formula  space group  method  result
LiPd4H3  I-4m2  PBEsol  intrinsic resistivity at 300 K 8.6 μΩ cm
Na3Dy(BO3)2  P212121, no. 19  r2SCAN  α_V/3 at 300 K (r2SCAN, full QHA) 9.6 ppm/K; proportion of the positive part of the thermal expansion coefficient α at 300 K cancelled by phonons with Grüneisen parameter γ < 0, from the r2SCAN functional 20 %; thermal expansion coefficient along the axis of lowest expansion at 300 K calculated with r2SCAN -24.7 ppm/K
RbGeBrCl2  P21/m, no. 11  r2SCAN+rVV10  crystallographic density D_x 3.34 g cm⁻³; cohesive energy of the solid 3.25 eV per atom
Hf2TcIn  P4/mmm, no. 123  r2SCAN  intrinsic resistivity at 300 K 27.4 μΩ cm